Simulation summary

C12H4I4O2S4 in P-1, triclinic by r²SCAN+D3(BJ) => longest S bond length in the first coordination shell 1.731 Å
SrC4O4 in I41/amd, tetragonal by PBEsol => calculated lowest direct bandgap 3.817 eV
ordered Ba0.25Ca0.75Se in Cmmm, orthorhombic, with the lattice vectors of BaCa3S4 by DD-RSH-CAM => calculated lowest direct bandgap 2.965 eV
Ti2CuAl2 in I4mm, -1% biaxial strain in the (001) plane by EAM (force field) (remark: doubtful: it relaxed to a cell whose proportions differ from the given one's by over 8%) => cell volume per atom 16 A^3/atom
InCuPbS3 in Cmcm by PET-OMat-S (machine-learned potential) => formation energy -0.4 eV per atom
BaAl2ZrO6 in R32, at 12 GPa by PBEsol => hole eff. mass (directional harmonic avg.) 0.980 mₑ
NiPd2Fe in P4/mmm, tetragonal by r2SCAN => cell volume per atom 13 A^3/atom
ordered Hf0.5Ti0.5Zr2Sn2 in P4/m, tetragonal, with the lattice vectors of HfTiZr4Ga4 by r2SCAN (remark: doubtful) => average DOS within approximately ±0.2 eV of the Fermi level 0.755 states/eV per atom